First-principles data

Ca6SnO8 (Fm-3m), at 3 GPa by GGA-PBEsol -> V/N 13.9 Å^3/atom
TaCrIr10 (C2/m) by r2SCAN+rVV10 -> V/N 14.2 Å^3/atom